First-principles data

bare Pt(111) surface, reaction Ti(NMe2)4 → Ti(NMe2)3* + NMe2* (dissociative adsorption), 1.07 nm² supercell / rev-vdW-DF2//r2SCAN+rVV10 (remark: r2SCAN+rVV10 missed its lab check on barriers; a higher saddle may lie on the way; its electronic state is in doubt; other bonds change too; the saddle covers only a later part of the step) / barrier height referenced to the adsorbed state 0.70 eV / energy of the transition state above the separated reactants -2.10 eV / Ea,overall (largest energy increase from any state to a later one) 0.70 eV
hydroxylated monoclinic HfO2(-111), with 2.3 terminal OH and 2.3 bridging OH per nm², reaction O-H* + HfBr4 → O-HfBr3* + HBr (first ligand exchange), 1.31 nm² cell / RPBE//r2SCAN+rVV10 (remark: r2SCAN+rVV10 missed its lab check on barriers; a lower path may exist; other bonds change too) / ΔE‡ (largest minimum-to-saddle-point energy rise) 0.77 eV
(110) face of GaAs with no preadsorbed species, etch step *AsH2 + *AsH → *As + AsH3(g) (AsH3 forming from AsH2 and a neighbouring AsH; once the site has reacted with 3 HBr), cell area 1.35 nm² / RPBE//r2SCAN+rVV10 (remark: not checked against measurements; the initial surface may have a lower form) / activation energy barrier 0.59 eV
2×2 adatom structure of clean Ge(111), reaction Sb(CH3)3(g) → Sb(CH3)2* + CH3* (dissociative adsorption; Sb(CH3)2 goes to the Ge adatom and CH3 to the Ge rest atom) at an adatom and the nearest rest atom (bare Ge and bare Ge), 1.66 nm² supercell / RPBE//r2SCAN+rVV10 (remark: r2SCAN+rVV10 missed its lab check on barriers; a higher saddle may lie on the way; a spin crossing wasn't calculated; its electronic state is in doubt) / barrier height referenced to the adsorbed state 1.18 eV / energy of the transition state above the separated reactants 1.37 eV / activation energy for the back reaction 2.10 eV / Ea,overall (largest energy increase from any state to a later one) 1.37 eV